We ran HSE06@PBE on the (010) surface of GaAlN2 [Cm] (4.7 Å film) and found that its calculated smallest direct gap is 2.895 eV.

When the (110) face of cubic HgY [Pm-3m] (d_slab = 7.8 Å) is calculated with r²SCAN, the work function is 3.74 eV.

We ran LDA on monoclinic Ni₃Co₅Nb₃ [Cm] (remark: doubtful: it includes the strain energy of another functional's geometry) and found that its energy of mixing from Nb3Co8 and Nb3Ni8 in the C2/m structure is 14.62 meV/atom.

We ran r²SCAN on a neutral N interstitial in KCu4Se3 [P4/mmm] (32-atom cell) and found that its density of states within about 0.4 eV of the Fermi level is 0.392 states/eV per atom.

We ran PBEsol on a thin (110)-oriented layer of BiNa (~12 Å slab cut parallel to {100} of the cubic parent structure, with Li occupying the outermost Na sites) and found that its mean distance to the nearest neighbour is 3.243 Å, its height between the outermost atoms is 9.569 Å and its distance from a replaced site to the nearest atom of the rest of the film is 3.152 Å.

We ran PBEsol on cubic RuZrSrBaO₆ [F-43m] and found that its volume is 13.3 Å³ per atom.

When a sheet of Sb2Se2Te [R3m] (3 layers) is calculated with HSE06@PBE, the calculated band gap is 0.26 eV.

We ran PBEsol on the (10-10) face of rhombohedral InScN₂ [R-3m] (d_slab = 3.8 Å) and found that its electron affinity is 4.01 eV.

We ran LDA on a neutral Ta vacancy defect in hexagonal TaWS₄ [P-6m2] (supercell size: 24 atoms) and found that its density of states within about 0.4 eV of the Fermi level is 0.280 states/eV per atom.

We ran SevenNet-l3i5 (machine-learned potential) on KLaHfTiO6 [F-43m] and found that its volume is 13.1 Å³ per atom.

We ran r²SCAN+D3(BJ)-ATM on a neutral In-on-Ga antisite in a sheet of InGaSe2 (48-atom cell, from the pure elements) (remark: doubtful: it includes the strain energy of another functional's geometry) and found that its defect formation energy is -0.02 eV.

We ran PBE on rhombohedral InSc₃O₆ [R3] (remark: doubtful) and found that its hole mass (harmonic mean over directions) is 2.237 m_e.

When a sheet of TaSnS3Se [Pm] (2 layers) is calculated with rev-vdW-DF2, the work function is 5.59 eV.

We ran PBE+D3(BJ) on rhombohedral HfNI [R-3m] and found that its hole mass (harmonic mean over directions) is 0.538 m_e.

When the (101) face of tetragonal InTlSe₂ [I4/mcm] (d_slab = 7.6 Å) is calculated with LDA, the electron affinity is 3.94 eV.

We ran r²SCAN on an As atom occupying a Si lattice site in cubic Li₁₅Si₄ [I-43d] (1 of 8 replaced) (remark: doubtful) and found that its density of states within about 0.4 eV of the Fermi level is 0.150 states/eV per atom.

When monoclinic Ga₄CaO₇ [C2/c] is calculated with PBE0@PBE, the calculated widest gap near the Fermi level is 4.930 eV and the calculated gap between filled and empty levels is 4.930 eV.

When orthorhombic BiY₃O₄SeS [Amm2] is calculated with PBEsol (remark: doubtful: the cell and its end members may not have kept one structure), the energy of mixing from Y3BiO4Se2 and Y3BiO4S2 in the Amm2 structure is 2.814 meV/atom.

We ran PET-OMat-S (machine-learned potential) on FeNiB2 [Pmc21] and found that its volume is 7.9 Å³ per atom.

We ran PBE on the (100) face of orthorhombic NiPdSi₂ [Pmn2₁] (d_slab = 6.8 Å) and found that its density of states within about 0.2 eV of the Fermi level is 0.400 states/eV per atom.

Measurements on VO2 (P21/c) find a work function of 4.81 eV. We ran r²SCAN on the (100) surface of rutile VO2 [P42/mnm] (9.1 Å film) and found that its work function is 5.96 eV.

We ran HSE06@PBE on neutral antisite S on the Sn sublattice (next to 5 S and 1 Te) in rhombohedral Sn₄S₇Te [R3m] (supercell size: 24 atoms) and found that its calculated widest gap near the Fermi level is 0.902 eV and its calculated gap between filled and empty levels is 0.902 eV.

We ran LDA on MoSi2-type Al₂Fe [I4/mmm] and found that its volume is 12.0 Å³ per atom.

When a Ga atom occupying a Zn lattice site (site 1 of 4) in trigonal Zn₂MgO₃ [P3m1] (doped with 25% gallium) is calculated with PBE, the lattice constant a is 3.334 Å, the lattice constant c is 15.70 Å, the mean distance from the doped site to its 4 nearest neighbours is 1.998 Å and the change in volume per atom is 2.540 %.

When an ultrathin sheet of monoclinic BiSb₃Te₆ [Cm] (number of layers: 3) is calculated with MACE-MPA-0+D3(BJ) (machine-learned potential), the cleavage energy is 0.50 J/m².

When monoclinic Ga₃In₃TeSe₅ [Pm] is calculated with SevenNet-l3i5 (machine-learned potential), the volume is 25.2 Å³ per atom.

When an O atom occupying a N lattice site in trigonal NbHfCN [P3m1] (1 of 9 replaced) is calculated with SevenNet-l3i5 (machine-learned potential), the substitution energy is -1.33 eV.

When a neutral As vacancy defect (site 6 of 6) in trigonal GaInAs₂ [P3m1] (36-site supercell, all Δμ = 0 relative to the elemental phases) is calculated with LDA (remark: doubtful: it includes the strain energy of another functional's geometry), the defect formation energy is 2.96 eV.

When Bi3SbS3Te3 [Cm] is calculated with PBE, the hole mass (harmonic mean over directions) is 0.297 m_e.

When Co substituting for Os in ThOs2Si2 [I4/mmm] (1 in 10) is calculated with r²SCAN+rVV10, the substitution energy is 0.21 eV.

We ran PET-MAD-S 1.6 (machine-learned potential) on MgY2Sb2 [P4/mbm] and found that its volume is 26.9 Å³ per atom.

We ran LDA on a N atom occupying an O lattice site (3-fold site) in orthorhombic AlInO₃ [Imma] (doped with 16.7% nitrogen) and found that its net spin moment of the cell is 1 μB and its largest spin moment on one atom is 0.871 μB.